First-principles data

[transition-state theory on r²SCAN+rVV10] amorphous Ta2O5 with 4.7 OH per nm², carrying the product of O-H* + RuCpEt(CO)2 → O-Ru(C5H5)(CO)2* + C2H6, H2 adsorbed, 1.27 nm² cell, gas at 10 Pa (remark: not checked against measurements; one patch of a glass that a learned potential made; the slab has a lower form): log10 θeq of the intact molecule at 250 °C, neglecting reactions = -7.9
[transition-state theory on optB88-vdW//r²SCAN+rVV10] clean W(110), reaction [C7H17NO2Si]H* + Hf(NMe2)4 → [C7H17NO2Si]Hf(NMe2)3* + HNMe2 (Hf(NMe2)4 = tetrakis(dimethylamido)hafnium) at a full inhibitor layer of (3-aminopropyl)triethoxysilane (bound by APTES → SiC7H18NO2* + C2H5O*; 1.3 per nm²), A = 1.48 nm², P = 10 Pa (remark: not checked against measurements; the reference layer relaxed to a lower form; with estimated vibrations): common logarithm of the rate coefficient for the reverse process (per second) at 250 °C = 7.2, −kB d ln k_des/d(1/T) of the gaseous product at 250 °C = 0.77 eV, log10(k_des/s⁻¹) of the gaseous product at 250 °C = 10.7, log10 of the reaction probability at 250 °C = -9.2
[transition-state theory on rev-vdW-DF2//r²SCAN+rVV10] amorphous Si3N4 with 4.3 NH2 and 4.3 NH per nm², reaction C11H19O2* + H2O → Hthd + OH* at a full inhibitor layer of 2,2,6,6-tetramethyl-3,5-heptanedione (enol) (bound by Hthd + NH2* → C11H19O2* + NH3; 1.7 per nm²), 1.16 nm² cell, gas at 10 Pa (remark: r2SCAN+rVV10 missed its lab check on layers' densities and losses; crowded by its periodic images; its edge-sharing tetrahedra may be unusually reactive; one patch of a glass that a learned potential made; the slab has a lower form): common logarithm of the net per-site reaction rate in s⁻¹ at 150 °C, competition from other reactions ignored = -6.4, common logarithm of the net per-site reaction rate in s⁻¹ at 250 °C, competition from other reactions ignored = -5.3, common logarithm of the net per-site reaction rate in s⁻¹ at 350 °C, competition from other reactions ignored = -4.6, common logarithm of the net per-site reaction rate in s⁻¹ at 450 °C, competition from other reactions ignored = -4.0
[transition-state theory on r²SCAN+rVV10 (no better than guessing on published processes)] bare CoSi2(111), ending in a Si-Co-Si trilayer versus amorphous SiO2 with 4.1 OH per nm², initial uptake of tricarbonyl(trimethylenemethane)ruthenium with no inhibitor, precursor pressure at the surface 10 Pa (remark: this method missed its lab check on sticking probabilities; first steps on ideal surfaces, not a film's selectivity; one patch of a glass that a learned potential made; the reference surface relaxed to a lower form; the slab has a lower form; this approach missed its lab check on selectivity; uptake on CoSi2(111) may be too high): orders of magnitude in uptake-rate ratio, CoSi2(111) over SiO2, at 150 °C = 7.6